Crystal; Space group; System; Method; Remark; Result
F adatom on Rh(111) precovered with 11.9 Zn atoms per nm²; -; supercell area of 1.01 nm²; rev-vdW-DF2; "the surface itself rearranges; the layer rearranges into a higher form than its reference, and a lower one may exist"; "sum of net atomic Bader charges over the adsorbate -0.73 e; ΔΦ_ads 0.15 eV; highest adsorbate normal-mode frequency (harmonic approximation) 340 cm-1"
an antiparallel bilayer of MgCl2 on HfS2 midway between AbC AcB and AbC BaC stacking; -; sites lettered from the bottom, anions in capitals, strained to a common lattice; r2SCAN+rVV10; not checked against measurements; "stacking energy ΔE_stack relative to the AbC AcB registry 13.78 meV per unit cell; van der Waals gap (distance between facing atomic planes) 3.218 Å; electrostatic potential of the top vacuum region relative to the bottom one 77.8 mV"
isolated W adatom on Cu(111) with 25% Au in the top layer; -; -; RPBE; "not checked against measurements; the added element's arrangement is assumed"; "activation energy for adatom hopping along the easiest direction 0.194 eV; Ea (exchange mechanism, adatom with surface atom) 0.614 eV"
tetragonal tantalum; P4₂/mnm, #136; Cᵢ, energetically preferred site, surrounded by 7 Ta, C chemical potential set by diamond; RPBE on rescaled r2SCAN geometries; the same calculation in r2SCAN missed its lab check on heats of solution; solution energy E_sol excluding zero-point energy -0.73 eV
rutile germanium dioxide; P4₂/mnm, #136; Hg_Ge, charge-state-specific ground-state geometry; HSE06 hybrid DFT; not checked against measurements; "lowest eigenvalue of the elastic dipole tensor in charge state -2, with the Fermi level at the VBM (positive for lattice expansion) 20.4 eV; intermediate principal value of the elastic dipole tensor (positive = expansive) for charge state -2, Fermi level at the VBM 35.8 eV; maximum eigenvalue of the elastic dipole tensor Pij for q = -2 and EF = E_VBM (positive = expansive) 37.6 eV"
α-cristobalite SiO₂(101) with 4.9 × 10¹⁴ F atoms/cm²; -; one impact of a neutral 50 eV Ar atom, at the instant of maximum force on the projectile, normal incidence onto a 0 K slab, aimed 0.1 Å from the highest Si, flight line 0.72 Å from F (1.3 Å above the top) and 0.10 Å from Si (0.1 Å below the top); r2SCAN+rVV10 on r2SCAN geometries; "not checked against measurements; one trajectory, not a mean"; potential energy relative to the slab at rest and the projectile at infinity 14.18 eV
monolayer of NbOI₂-structured NbOClI with its Cl above and its I below; -; nonpolar reference, at the polar phase's lattice; DFT-LDA; "not checked against measurements; it has no polar well"; relative energy (polar phase set to zero) -0.01 meV per 8-atom cell
cubic hafnium carbide; Fm-3m, #225; Nb_Hf; optB86b-vdW on r2SCAN geometries; not checked against measurements; Nb impurity formation energy, referenced to bulk Nb and bulk Hf 0.59 eV
amorphous multicomponent oxide with In, Ga and Zn cations in a mole ratio of 2:1:1; -; "In atom (bonded to 6 O; 3.28 Å from the defect) at an O vacancy holding one H (charge -1; as H on metal; the missing O was bonded to 1 In, 1 Ga and 1 Zn; nearest metals Ga at 1.5 Å, In at 1.9 Å, Zn at 2.4 Å, Ga at 3.4 Å and Ga at 3.6 Å)"; r2SCAN meta-GGA; "such values missed their lab check, which had only other elements; a learned potential made the glass; it may ionize in a larger cell; metals trap two of the electrons, and in HSE06 such forms are almost never as stable as charge +1"; "indium-115 quadrupolar coupling C_Q 214 MHz; electric-field-gradient (EFG) asymmetry η 0.89"
gallium-substituted rock-salt MgO with 2 Mg vacancies, 4 Ga for Mg per 16 formula units; -; lowest-energy configuration found, zero stress, space group C2/m, pseudocubic axes with a ≤ b ≤ c; PBEsol on r2SCAN+rVV10 geometries; this method missed its lab check; "ion-clamped dielectric constant in the a direction 3.42; high-frequency relative permittivity ε∞ in the b direction 3.44; clamped-ion dielectric constant in the c direction 3.52"
H transfer to the surface (SiHCl₃* → SiCl₃* + H*) on the Si-terminated NiSi₂(111) slab with a preadsorbed Ni layer of 15.6 atoms nm⁻²; -; supercell area of 1.15 nm²; rev-vdW-DF2; "this method missed its lab check on clean surfaces' barriers; only an estimate, as no saddle converged; a reactant or product has no intact minimum"; "activation energy of the reverse reaction from the separately adsorbed products 0.03 eV; apparent activation energy relative to the gas-phase reactant -1.65 eV; coverage-induced shift of the transition-state energy from its clean-surface value, both relative to the gas phase -1.77 eV"
short-circuited Mo(110)/HfO₂(001)/Mo(110) capacitor with a polar Pca2_1 film; -; 8 cation planes thick, bcc Mo strained to fit the film, abrupt single-domain model, polarization counted from cubic fluorite, with 1/2 O added and 1/2 H added for each outermost cation at its top interface, polarized toward the top interface; PBEsol on r2SCAN+rVV10 geometries; not checked against measurements; E⊥ in the film (normal to the film plane, negative if opposing P) -0.5 MV/cm